[PBEsol] alpha-cristobalite GeO2 [P41212, no. 92], biaxial ε∥ = +1.2%, (001) plane: energy relative to the unstrained cell = 0.254 meV/atom, mean in-plane stress, positive in tension = 0.521 GPa
[MACE-MPA-0 (machine-learned potential)] Ta3AlC2 MAX phase, biaxial ε∥ = +2.4%, (0001) plane: energy relative to the unstrained cell = 20.78 meV/atom, mean in-plane stress, positive in tension = 10.17 GPa
[PET-MAD-S 1.6 (machine-learned potential)] YSc [P-6m2, no. 187], biaxial ε∥ = -1.2%, (0001) plane: energy relative to the unstrained cell = 2.391 meV/atom, mean in-plane stress, positive in tension = -1.104 GPa
[LDA] Hf2Zr2Ti3N7 [R3m, no. 160], (0001) in-plane biaxial strain of +1.5%, no out-of-plane cell relaxation (remark: doubtful): energy relative to the unstrained cell = 9.330 meV/atom
[SevenNet-0 (machine-learned potential)] Cu3TeS3Cl [R3m], -0.8% biaxial strain in the (0001) plane: energy relative to the unstrained cell = 0.512 meV/atom, mean in-plane stress, positive in tension = -0.474 GPa
[PET-OMAD-S (machine-learned potential)] Ge4ScBi3Te10 [Pm, no. 6], (001) in-plane biaxial strain of +1.5%, no out-of-plane cell relaxation: energy relative to the unstrained cell = 4.230 meV/atom, mean in-plane stress, positive in tension = 1.386 GPa
[PBEsol] SrPbTi2O6 [Pmm2, no. 25], biaxial ε∥ = +0.8%, (100) plane: energy relative to the unstrained cell = 0.870 meV/atom, mean in-plane stress, positive in tension = 1.681 GPa
[RPBE] SrAuAs [P63/mmc], +3% biaxial strain in the (10-10) plane: energy relative to the unstrained cell = 12.56 meV/atom, mean in-plane stress, positive in tension = 2.451 GPa
[PBEsol] SnGe [R3m], +1% biaxial strain in the (0001) plane (remark: doubtful): energy relative to the unstrained cell = 1.681 meV/atom
[PET-MAD-S 1.6 (machine-learned potential)] RbCdGeAs2 [P-1, no. 2], uniaxial strain ε = -3.6% along [100]: energy relative to the unstrained cell = 3.603 meV/atom, uniaxial stress, positive in tension = -1.158 GPa
[SevenNet-0 (machine-learned potential)] β-BiPd, uniaxial strain ε = +0.5% along [100]: energy relative to the unstrained cell = 0.053 meV/atom, uniaxial stress, positive in tension = 0.155 GPa
[bond-order (force field)] Cd3SeTe2 [I-4m2], -1.2% uniaxial strain along [100]: energy relative to the unstrained cell = 0.702 meV/atom, uniaxial stress, positive in tension = -0.616 GPa